Simulation summary

formula	space group	theory	remark	result
rhombohedral Hf3Ru4Ga	R-3m, no. 166	DFT-r2SCAN	-	average Bader charge of Hf 1.59 e; average Bader charge of Ru -1.25 e; average Bader charge of Ga 0.24 e
rhombohedral PbZnIn2Br6	R-3, no. 148	r2SCAN+rVV10	-	principal EFG component Vzz at the In site 0.59 ×10²¹ V/m²; asymmetry parameter of the electric field gradient at In 0.00; unsigned quadrupole coupling constant (QCC) of In 11.0 MHz; highest In NQR frequency 1.83 MHz; principal EFG component Vzz at the Br site 19.9 ×10²¹ V/m²; asymmetry parameter of the electric field gradient at Br 0.03
triclinic C10H15N3O8	P1, no. 1	DFT-HSE06	-	calculated direct band gap 5.76 eV; calculated band gap with SOC 5.76 eV
monoclinic RbPa3S6	P2_1/m, no. 11	r2SCAN+rVV10	-	formation energy -1.83 eV per atom
KCd2MnBr8	P-1	DFT-HSE06	-	calculated direct band gap 0.97 eV
triclinic C14H28Cu2O20	P-1, no. 2	r2SCAN+rVV10	-	elastic tensor component C44 15.5 GPa; elastic tensor component C55 15.4 GPa; elastic tensor component C66 16.0 GPa; elastic tensor component C14 -2.1 GPa; elastic tensor component C15 7.0 GPa; elastic tensor component C16 6.9 GPa
monoclinic Na3Ce2YS6	C2/m, no. 12	DFT-r2SCAN	-	electron density-of-states effective mass 2.4 m₀; electron effective density of states (Nc) at 300 K 9.2e+19 cm⁻³; separation between the lowest conduction band and the next one of the same spin 0.00 eV; E_CBM(opposite spin) − E_CBM 0.13 eV; effective mass of holes 45 m₀; hole density-of-states effective mass 14 m₀
rhombohedral La2Th5O13	R3m, no. 160	DFT-r2SCAN	-	ab-plane hole mass 2.6 m₀
rhombohedral RhPuF6	R-3, no. 148	DFT-r2SCAN	-	formation energy -2.92 eV per atom
monoclinic C14H19NO2	P2_1, no. 4	r2SCAN+rVV10 shifted to the HSE06 gap	-	index of refraction along b at a wavelength of 589 nm 1.64; refractive index for 589 nm light polarised at an angle of 5° to the a-axis 1.64; refractive index at 589 nm for light polarized nearly perpendicular to the ab plane 1.82
rhombohedral Na4GaIr3S8	R-3m, no. 166	r2SCAN shifted to the HSE06 gap	-	RI at 589 nm (polarization ⊥ c) 3.10; refractive index nc at 589 nm 2.59
monoclinic NiMn2Se4	C2/m, no. 12	DFT-r2SCAN	-	minimum manganese–selenium bond distance d_min 2.53 Å; minimum nickel–selenium bond distance d_min 2.53 Å
RbTl2TmCl6	R-3	r2SCAN+rVV10 shifted to the HSE06 gap	-	long-wavelength refractive index 1.79; ε∞ 3.20; refractive index at a wavelength of 589 nm 1.83; double refraction at long wavelengths 0.007; birefringence value (Δn) at λ = 589 nm 0.008; V-number 30
LaMg2Ni	Cmcm	DFT-r2SCAN	-	minimum lanthanum–nickel bond distance d_min 2.76 Å; minimum magnesium–nickel bond distance d_min 2.76 Å
rhombohedral Li2MnNpO6	R3, no. 146	DFT-r2SCAN	-	calculated VBM–CBM gap 1.28 eV
cubic Fr2LiCeI6	Fm-3m, no. 225	r2SCAN+U shifted to the HSE06 gap	-	long-wavelength refractive index 1.81; ε∞ 3.28; refractive index at a wavelength of 589 nm 1.85; V-number 31; E_onset (direct absorption, α = 1/μm) 4.56 eV; calculated absorption onset relative to the band gap 0.50 eV
orthorhombic SrNi4P2	Cmmm, no. 65	DFT-r2SCAN	-	ratio of absorption cross-section to particle volume for a small sphere suspended in water at wavelengths of 400 to 700 nm 26 μm²/μm³; ratio of absorption cross-section to particle volume for a small sphere suspended in water at wavelengths of 700 to 1350 nm 7.4 μm²/μm³
orthorhombic VCoRhIr	Pmmm, no. 47	DFT-r2SCAN	-	DOS at the Fermi level (SOC included) 0.66 per eV per atom; cohesive energy including spin-orbit coupling 5.57 eV per atom
ErPSe4	P-1	r2SCAN+rVV10	4f levels left out	ΔE_hull 0.0 meV atom⁻¹; ρ_calc 5.36 g cm⁻³
monoclinic RhTe2Br	C2/m, no. 12	r2SCAN+rVV10	-	formation energy -0.44 eV per atom
La7Rh5In6Ge3	P-6	DFT-r2SCAN	-	average Bader charge of La 1.44 e; average Bader charge of Rh -1.18 e; average Bader charge of In -0.22 e; average Bader charge of Ge -0.95 e
LiNb8O10	I41/amd	DFT-HSE06	-	calculated VBM–CBM gap 0.00 eV
cubic CaLaNi4	F-43m, no. 216	DFT-r2SCAN	-	elastic tensor component C11 140 GPa; elastic tensor component C12 86.4 GPa; elastic tensor component C44 42.1 GPa
trigonal Li2MnBr6	P-31m, no. 162	r2SCAN+U+rVV10 shifted to the HSE06 gap	-	RI at 589 nm (polarization ⊥ c) 2.39; refractive index nc at 589 nm 2.18
orthorhombic Mg2RuIrSn4	Amm2, no. 38	DFT-r2SCAN	-	modulus of elasticity in shear 42.7 GPa; elastic modulus 112 GPa; Poisson's ratio (μ) 0.32; ρ_calc 8.32 g cm⁻³; modulus of hydrostatic compression 101 GPa; A^U 0.72
tetragonal LaMg4Ag2	P4_2/mnm, no. 136	DFT-r2SCAN	-	plasma energy 3.71 eV; rms electron group velocity at EF 5.23 ×10⁵ m/s; ρλ 21.1 ×10⁻¹⁶ Ω m²; minimum plasma frequency 3.37 eV; ħω_p (max) 4.30 eV; ρ0λ along the best axis 16.0 ×10⁻¹⁶ Ω m²
triclinic C18H16Cl2	P-1, no. 2	r2SCAN+rVV10	-	electron effective mass at 8° from the a axis 2.1 m₀; electron effective mass along a direction 9° from [01−1] 5.2 m₀; electron effective mass along a direction 12° from [011] 19 m₀
cubic HfZrFeCo	F-43m, no. 216	DFT-r2SCAN	-	D(EF) 0.45 per eV per atom
rhombohedral CaTi4Te8	R-3m, no. 166	r2SCAN+rVV10	-	D(EF) 0.56 per eV per atom
orthorhombic Nb2RuIr3	Cmmm, no. 65	DFT-r2SCAN	-	DOS at the Fermi level (SOC included) 0.42 per eV per atom; cohesive energy including spin-orbit coupling 6.92 eV per atom
cubic RhIr3	Pm-3m, no. 221	DFT-r2SCAN	-	principal EFG component Vzz at the Rh site 0.00 ×10²¹ V/m²
cubic NbWMoMn	F-43m, no. 216	DFT-r2SCAN	-	atomic volume 15.0 Å³/atom